First-principles data

compound  symmetry  case  method  remark  result
ScNiGa  P-62m  -  PET-OMat-S (machine-learned potential)  -  formation energy -0.67 eV/atom
Ti3AlTe6  R-3  -  PET-OMat-S (machine-learned potential)  -  lowest optical phonon frequency at Γ (imaginary shown as negative) 57.36 cm^-1
copper(II) molybdate-III  -  -2% (001) biaxial strain  PBEsol  -  N(E) within ~0.4 eV of EF 0.328 states/eV per atom; maximum local spin moment 0.000 Bohr magnetons
Ba2CdF6 (barium cadmium fluoride)  I4/mmm  at the lattice parameters of Ba2MgF6  PBEsol  -  Hill-averaged shear modulus GH 28.20 GPa; VRH-averaged elastic modulus E 77.21 GPa; elastic tensor component C11 248.3 GPa; elastic tensor component C12 66.11 GPa; elastic tensor component C13 70.74 GPa
MgHg4Zn2S7  Imm2  -  PBEsol  -  volume 23.1 Å3/atom
IrOBr  Pmmn  -  r2SCAN+D3(BJ)  -  crystal density 8.853 g/cm^3; mean NN distance 2.183 Å; lattice parameter along the a axis 3.425 Å; length of lattice vector b 4.035 Å; lattice parameter c 7.821 Å; average O-site bond length (4 nearest neighbors) 2.117 Å
intermetallic Mo4Ir2PtAg  Pmm2  +0.75% (001) biaxial strain  r²SCAN  -  N(E) within ~0.2 eV of EF 0.552 states/eV per atom; strain energy per atom 2.894 meV atom⁻¹; average in-plane normal stress (+ tensile, − compressive) 4.221 GPa
Cu2In3Si2 (copper indium silicide)  C2/m  -  r²SCAN  -  volume 18.9 Å3/atom
intermetallic Mn6IrCo  P4/mmm  -  MACE-MPA-0 (machine-learned potential)  -  volume 11.7 Å3/atom
Ge2H6Zn  P21/c  -  r2SCAN+rVV10  -  formation energy 0.17 eV/atom
Nb4CrFeB4 (niobium chromium iron boride)  P4/m  -  PET-OMat-S (machine-learned potential)  -  volume 11.5 Å3/atom
PdPtNi6  P-6m2  no spin  PBEsol  -  N(E) within ~0.2 eV of EF 3.018 states/eV per atom; relative energy E_rel (FM-initialized state taken as zero) 52.89 meV per Ni atom
GdCoPbSi2 (gadolinium cobalt lead silicide)  Aem2  -  HISS  -  theoretical band gap 0.00 eV
Pb2MgSn2Te5  R-3m  -  PET-OMat-S (machine-learned potential)  without LO-TO splitting  highest optical phonon frequency at Γ 202 cm^-1
ScHf3C2Se2  P3m1  -  r²SCAN  -  formation energy -1.38 eV/atom
Hf4CoP (hafnium cobalt phosphide)  P4/mcc  -  CHGNet 0.3.0 (machine-learned potential)  -  volume 18.2 Å3/atom